DFT results

When CdSe7Zn6 [R3m, rhombohedral] is calculated with HSE06, the incompressibility is 60 GPa.

When BaRuO3 [P21/m] (on the lattice of SrRuO3) is calculated with r²SCAN, the incompressibility is 198 GPa.

We ran MACE-MPA-0 (machine-learned potential) on GeNSc2 [P63/mmc, hexagonal] and found that its incompressibility is 116 GPa.

When VW7 [P4/mmm] is calculated with r²SCAN, the incompressibility is 305 GPa.

When Cd4ZnSeTe4 [Cm] is calculated with Stillinger-Weber (force field), the incompressibility is 47 GPa.

We ran WC on AlGeNi [F-43m, cubic] and found that its incompressibility is 132 GPa.

When Cu3GaTe4 [I-42m] (on the lattice of Ag3GaTe4) is calculated with PET-OMat-S (machine-learned potential), the incompressibility is 21 GPa.

When InSc3N4 [Imm2] is calculated with r²SCAN, the incompressibility is 166 GPa.

When Pt2Pd3 [I4/mmm] is calculated with r²SCAN, the incompressibility is 220 GPa.

When NScSnTi [P-3m1, trigonal] is calculated with r²SCAN, the incompressibility is 131 GPa.

When PbHgS2 [P3m1] is calculated with WC, the incompressibility is 54 GPa.

We ran r²SCAN on CoCuNbRh [F-43m, cubic] and found that its incompressibility is 230 GPa.

We ran PET-OMat-S (machine-learned potential) on Br6CrMgRb [P312, trigonal] and found that its incompressibility is 14 GPa.

We ran PET-OMat-S (machine-learned potential) on Hf3NbRh6Y2 [I4mm, tetragonal] and found that its incompressibility is 129 GPa.

We ran PBEsol on Ge3Pd2 [P63/mmc, hexagonal] and found that its incompressibility is 121 GPa.

We ran r²SCAN on ordered Cd0.2Hg0.4Zn0.4Te [R3m, rhombohedral] and found that its incompressibility is 43 GPa.

We ran r²SCAN on AlMo5Ni6 [Immm, orthorhombic] and found that its incompressibility is 235 GPa.

When Ta4Fe2NiPtSn4 [I-4] is calculated with PBEsol, the incompressibility is 178 GPa.

We ran BLYP on Al2TaZn [P4/mmm, tetragonal] and found that its incompressibility is 112 GPa.

When Pb2S2SnTe [P-3m1, trigonal] is calculated with PET-OMAD-S (machine-learned potential), the incompressibility is 51 GPa.

When Ba2CoOsO6 [Fm-3m] is calculated with MACE-MPA-0 (machine-learned potential) (remark: not the ground state), the incompressibility is 105 GPa.

We ran PET-OMAD-S (machine-learned potential) on Al6GaP6Sb [R3m, rhombohedral] and found that its incompressibility is 76 GPa.

When Al4Cu2Ni [Cmmm, orthorhombic] is calculated with r²SCAN, the incompressibility is 133 GPa.

When bismuth arsenate [I41/amd, tetragonal] is calculated with PBEsol, the incompressibility is 118 GPa.

When Ag2CaCl4 [C2/m] is calculated with PET-OMAD-S (machine-learned potential), the incompressibility is 24 GPa.

We ran PBEsol on AgHfZr [I4mm, tetragonal] and found that its incompressibility is 119 GPa.

When Ag2CuS3SeV [Cm, monoclinic] is calculated with PBEsol, the incompressibility is 34 GPa.

When FeHfRhTl [F-43m, cubic] is calculated with PBEsol, the incompressibility is 188 GPa.

We ran PET-OMat-S (machine-learned potential) on IrRh3 [Pm-3m, cubic] and found that its incompressibility is 268 GPa.

When SbScTe [P4/nmm, tetragonal] is calculated with r²SCAN, the incompressibility is 68 GPa.

We ran r²SCAN on CrGaIr [P3m1, trigonal] and found that its incompressibility is 183 GPa.

When BiGaNb2Rh2 [I-42d, tetragonal] is calculated with r²SCAN, the incompressibility is 162 GPa.